DFT results

The (110) surface of orthorhombic Mg2BO3F (space group Pnma, #62) (outermost layer half a plane of O2F2, subsurface Mg) was studied in r²SCAN, where its filled surface states above valence top equals 0.49 eV, its empty surface states below conduction bottom equals 0.79 eV and its tensile surface stress averaged over directions equals 1.1 N/m.

Within r²SCAN, Na migration by the interstitial mechanism in GaAs (space group F-43m) (zinc-blende, charge +1) is found to have a migration barrier (in all three dimensions) of 1.01 eV.

The (110) surface of orthorhombic Cu2SrO3 (space group Cmmm, #65) (outermost layer half a plane of Sr, subsurface O) was studied in r²SCAN, where its moment within spheres of topmost atoms (Cu) equals 0.35 μB.

Within HSE06, the complex formed by substitutional carbon on the silicon site and substitutional oxygen on the nitrogen site in beta-Si3N4 (remark: some electrons of C_Si–O_N(-3) may be the host's own) is found to have a transition level above valence band (-2/-3) of 5.02 eV and a transition level below conduction band (-2/-3) of 0.75 eV.